{"formula": "hexagonal LiBaSb", "sg": "#187", "xc": "r2SCAN meta-GGA", "heat of formation [eV per atom]": -1.10}